First-principles data

Within PBEsol ΔSCF on r2SCAN geometries, carbon substituting for oxygen paired with the oxygen vacancy (C_O–V_O) in ordered Hf0.5Zr0.5O2 in Pc, No. 7 (polar orthorhombic phase, Hf and Zr in alternate (001) planes, charge 0, on the O site with 2 Zr at 2.03 to 2.16 Å and 1 Hf at 2.13 Å and the O site with 2 Zr at 2.04 to 2.16 Å and 1 Hf at 2.13 Å, atom: Zr with 1 C at 2.11 Å and 5 O at 2.12 to 2.22 Å, 2.1 Å from the defect) (remark: such values missed their lab check, which had only other elements) is found to have a core-level Zr 3d binding-energy shift (relative to the perfect crystal) of -0.89 eV.
A zirconium interstitial (Zr_i) in monoclinic ZrO2 (charge +2, atom: Zr with 7 O at 2.12 to 2.48 Å and 2 Zr at 2.56 to 2.82 Å, part of the defect) was studied in r2SCAN ΔSCF (remark: such values missed their lab check, which had only other elements), where its core-level Zr 3d binding-energy shift (relative to the perfect crystal) equals -1.82 eV, its initial-state part of the Zr 3d shift (relative to the perfect crystal) equals -1.13 eV and its final-state (screening) part of the Zr 3d shift (relative to the perfect crystal) equals -0.69 eV.